First-principles data

Q: What does r2SCAN+rVV10 give for PdB2S4 in P42/mnm?
A: The calculated bandgap energy is 1.24 eV.